DFT results

GGA-PBEsol predicts that H atom adsorption on the (111) surface of Al (Fm-3m) (surface: vicinal (332) (unreconstructed), step: B (close-packed, triangular microfacet), terrace width: 13.1 Å, coverage: 1 H/8.5 Å of step, adsorption site: mid-terrace, coordination: 1 Al_terrace) has a z − z(unrelaxed terrace) of 1.93 Å and a nearest H–Al separation of 1.63 Å.
GGA-PBEsol predicts that B atom adsorption on the (111) surface of Cu (Fm-3m) ((1×1) (332) vicinal, B-type step, close-packed with triangular microfacet, w = 11.7 Å, B in fcc site at terrace centre (3 Cu neighbours), B density 1 per 7.6 Å of step) has a z − z(unrelaxed terrace) of 1.14 Å and a nearest B–Cu separation of 1.91 Å.